Simulation summary

## cubic YAg4Au (F-43m)
DFT-r2SCAN results
N(EF): 0.52 per eV per atom

## monoclinic Ag5AuSe4 (C2/m)
DFT-r2SCAN results
real permittivity ε′ at 633 nm: 3.7
optical dielectric constant (imaginary part, 633 nm): 9.0